Calculated properties

LiGaSeS [I2<sub>1</sub>2<sub>1</sub>2<sub>1</sub>] (+1.5% biaxial strain parallel to (001), zero out-of-plane strain) was studied in r²SCAN (remark: doubtful: two programs disagree under PBEsol), where its shortest distance from S to its first shell of neighbours equals 2.306 Å.
Pb<sub>3</sub>ZnSTe<sub>2</sub>Se [Pm] was studied in HSE06, where its shortest distance from S to its first shell of neighbours equals 2.775 Å and its longest distance from S to its first shell of neighbours equals 2.822 Å.
Within r2SCAN+D3(BJ), Pt<sub>2</sub>S<sub>2</sub>SeTe [Pm] is found to have a shortest distance from S to its first shell of neighbours of 2.439 Å and a longest distance from S to its first shell of neighbours of 2.481 Å.